First-principles data

Calculations on a surface O atom (bonded to Zn, and to Mo of the adsorbate; 0.2 Å below the adsorbate-free surface's top heavy atom) beside intact adsorbed MoF6 on a-InGaZnO4 with OH coverage of 6.9 nm⁻² (θ = 0.86 nm⁻²) with r2SCAN+rVV10 (remark: one small patch, and a learned potential made the glass; the surface is metastable, as it has a lower form; at best metastable, as a reacted form is lower; a bond of the surface opens) yield a length of the O–Zn bond of 2.05 angstrom and a r(O_surf–Mo_ads) of 1.75 angstrom.